{"compound": "CaNbGe", "space_group": "I4/mmm", "method": "DFT (r2SCAN)", "density of states within about 0.4 eV of the Fermi level [states/eV per atom]": 0.583}
{"compound": "PtPd8", "space_group": "I4/mmm", "system": "neutral O interstitial, 27-atom cell", "method": "DFT (r2SCAN)", "density of states within about 0.4 eV of the Fermi level [states/eV per atom]": 1.454}
{"compound": "Hf2TiTe6", "space_group": "R-3", "system": "neutral antisite Hf on the Ti sublattice, supercell of 36 atoms", "method": "rVV10", "density of states within about 0.4 eV of the Fermi level [states/eV per atom]": 0.400}
{"compound": "Sr2MgAl7", "space_group": "P-4m2", "method": "DFT-LDA", "density of states within about 0.4 eV of the Fermi level [states/eV per atom]": 0.284}
{"compound": "Sc6As5Te", "space_group": "C2/m", "system": "Ga-on-Sc substitution (site 2 of 2), 1 in every 18 substituted", "method": "DFT (r2SCAN)", "density of states within about 0.4 eV of the Fermi level [states/eV per atom]": 0.230}
{"compound": "YbRu2Si2", "space_group": "I4/mmm", "system": "neutral Yb vacancy, 25-atom cell", "method": "DFT (r2SCAN)", "remark": "doubtful: the average over energy may be far from the value at the Fermi level itself, and can even change the other way", "density of states within about 0.4 eV of the Fermi level [states/eV per atom]": 2.627}
{"compound": "Mg5Zr2Ta2", "space_group": "Immm", "method": "AM05", "density of states within about 0.4 eV of the Fermi level [states/eV per atom]": 0.684}
{"compound": "La2Nb2O5S2", "space_group": "I4/mmm", "system": "neutral Nb monovacancy, supercell of 33 atoms", "method": "DFT (PBEsol)", "density of states within about 0.4 eV of the Fermi level [states/eV per atom]": 0.087}
{"compound": "TiSn2PtSe8", "space_group": "P2/m", "system": "neutral antisite Se on the Sn sublattice (site 2 of 2), supercell of 24 atoms", "method": "r²SCAN+rVV10", "density of states within about 0.4 eV of the Fermi level [states/eV per atom]": 0.155}
{"compound": "Sc3ZnAl2", "space_group": "P4/mmm", "method": "hybrid DFT (HSE06)", "density of states within about 0.4 eV of the Fermi level [states/eV per atom]": 0.386}
{"compound": "Cu15In4", "space_group": "P4/mmm", "system": "Pb substituting for In (site 1 of 2), 25% Pb", "method": "r²SCAN+rVV10", "density of states within about 0.4 eV of the Fermi level [states/eV per atom]": 0.304}
{"compound": "La2Au4CuGa3", "space_group": "P-4m2", "method": "v2-sregTM", "density of states within about 0.4 eV of the Fermi level [states/eV per atom]": 0.564}